DFT results

Crystal & Symmetry & System & Functional & Remark & Surface energy γ [J/m^2] \\
\hline
trigonal CuPt₂Te₆ & No. 162 & (0001)-oriented surface & r2SCAN+D4 & - & 0.30 \\
cubic NiCu₃ & No. 221 & (111)-oriented surface, spin polarisation off & r2SCAN & - & 1.73 \\
cubic Th₄Ru₇Sb₆ & No. 229 & (111)-oriented surface & r2SCAN & - & 1.24 \\
monoclinic TeSO₄ & No. 9 & (021)-oriented surface & r2SCAN & - & 0.48 \\
hexagonal Ti₂CBi & No. 194 & (0001)-oriented surface & r2SCAN & - & 0.76 \\
orthorhombic Lu₃Pd₂Ga₉ & No. 71 & (001)-oriented surface & PBEsol & - & 1.20 \\
Sc3InN2 & P63/mmc & (10-11) surface & r2SCAN+rVV10 & - & 1.71 \\
orthorhombic Zr₄SiN₂ & No. 63 & (131)-oriented surface & r2SCAN & - & 1.84 \\
cubic HfRh₃B & No. 221 & (211)-oriented surface & r2SCAN+rVV10 & - & 2.75 \\
orthorhombic Hf₃AuN & No. 63 & (001)-oriented surface & r2SCAN & - & 2.21 \\
hexagonal ErPdTl & No. 189 & (202̄1)-oriented surface & r2SCAN & - & 1.10 \\
Pd6Ag2S & Fm-3m & (311) surface & r2SCAN & - & 1.32 \\
hexagonal Ho₅Tl₄ & No. 193 & (213̄0)-oriented surface & r2SCAN & - & 1.12 \\
triclinic Ba₈Ca₇CdMo₈F₅₆ & No. 1 & (101̄)-oriented surface & r2SCAN+U & - & 0.52 \\
hP12-WB2 & P63/mmc & (20-23) surface & PBEsol & - & 2.82 \\
LiCu15Zn8Ge8S32 & P-4 & (111) surface & r2SCAN & may be polar & 0.59 \\